Simulation summary

titanium nitride (TiN) (Fm-3m), (110)[1-10] shear loading, all other σij = 0 / r2SCAN meta-GGA / shear modulus G at small strain: 250 GPa
gaseous GeMe2Br2, name: dibromodimethylgermane / CCSD(T)//ωB97X-D3(BJ) (remark: not checked against measurements) / vertical ionization potential: 10.22 eV / IP_ad: 9.65 eV / AEA: 0.88 eV / vertical detachment energy (VDE) of the anion: 2.62 eV
surface reaction SiFN(CH3)2_ads → N(CH3)2_ads + SiF_ads on NiSi2(111), Si termination / rev-vdW-DF2 (remark: not checked against measurements) / ΔEr (each adsorbed species calculated separately): 0.37 eV
Ta,N-codoped monoclinic ZrO2 (P21/c) with Ta on 12.5% of cation sites and N on 6.25% of anion sites, zero pressure, one Zr28Ta4O60N4 SQS / DFT-LDA (remark: not checked against measurements) / relative energy (polar Pca2_1 phase = 0): -53.0 meV per formula unit
orthorhombic HfO2(100) on amorphous Al2O3, O atom (bonded to 2 Al at 1.92 to 1.96 Å and 2 Hf at 2.03 to 2.75 Å; 0.1 Å into the orthorhombic HfO2 from the interface) in a stack / HSE06 hybrid DFT (remark: one small model of the interface) / IAO-derived net atomic charge q(O) in the ground state: -0.83 e
amorphous In-Ga-O with In:Ga = 1:1, O atom (bonded to 3 Ga; 2.98 Å from the defect) at an O vacancy (charge +2; the missing O was bonded to 1 In and 2 Ga; nearest metals Ga at 2.3 Å, Ga at 2.3 Å, Ga at 2.6 Å, Ga at 2.8 Å and In at 3.1 Å) / LAK on r²SCAN geometries (remark: such values missed their lab check; a learned potential made the glass) / ¹⁷O quadrupole coupling C_Q (eQV_zz/h): 5.89 MHz
thermal ALD of Mo on Mo(110) using Mo(C6H6)2 and O3, doses: 10 Pa for 2 s then 100 Pa for 10 s, with 5 s purges / a mean-field microkinetic model on RPBE//rev-vdW-DF2 (worse than guessing on published processes) (remark: this model missed its lab check; the model has no sink for the precursor's carbon, so any that stays limits growth; no sign that the precursor is stable; saturation is unsure, as dense layers rebuild the surface) / maximum ALD window temperature in a 50–400 °C scan: 250 °C
surface-fluorinated monoclinic HfO2(-111) (F coverage: 18.3 atoms/nm²), reaction Hf(NH2)* + 3 F* → Hf vacancy + HfF3(NH2)(g) at a top Hf atom (originally bonded to already come out onto the surface, 6.3 Å from its site, and has 6 F), restructured surface, 1.31 nm² supercell / HSE06-D3(BJ)//r²SCAN+rVV10 (remark: not checked against measurements; the surface has many rebuilt forms, and lower ones may exist; the surface is metastable, as it has a lower form) / E_des of the etch product: 2.98 eV
clean 2×1-reconstructed Si(001) surface, band of the scissor of PH2 bonded to Si (one mode per cell) at the reacting site after the step PH3(g) → PH2* + H* (at the two atoms of one dimer (bare Si and bare Ge)), simulation cell of 2.4 nm² / rev-vdW-DF2 (remark: not checked against measurements; the product may have lower forms) / IIR per cell (E ⊥ surface): 1.4 km/mol
wurtzite-type AlN with lanthanum on 16.7% of the cation sites, filling adjoining basal planes sequentially, fully relaxed Al40La8N48 supercell, single-domain / r²SCAN+rVV10 (remark: not checked against measurements) / elastic constant C11: 285 GPa / elastic constant C12: 120 GPa / elastic constant C13: 104 GPa / elastic constant C33: 282 GPa / elastic constant C44: 16 GPa
acid dissociation [Zn(NH2OH)(H2O)5]²⁺ ⇌ [Zn(NH2OH)(OH)(H2O)4]⁺ + H⁺ in water, ligand, in any protonation state: hydroxylamine / r²SCAN-D4/SMD//B3LYP-D4 with no outer waters and a literature proton hydration energy (remark: the same calculation in ωB97M-V/SMD missed its lab check; the method's mean absolute error on like measurements is 4.0 log units; a structure keeps a stray imaginary mode) / acid dissociation constant (pKa) at 25 °C: 6.1
Cl-passivated Si0.5Ge0.5(100)-2×1 (1 Cl/dimer atom) at an added O coverage of 6.5 atoms nm⁻², reaction 1/2 O2(g) → O(surface), cell area 1.23 nm² / r²SCAN+rVV10 (remark: this method missed its lab check on metals; a rebuilt layer, which a real surface needn't reach; one random arrangement of the alloy) / mean ΔE_rxn from zero up to this coverage: -3.91 eV / mean reaction energy between 3.3 nm⁻² and this coverage: -3.97 eV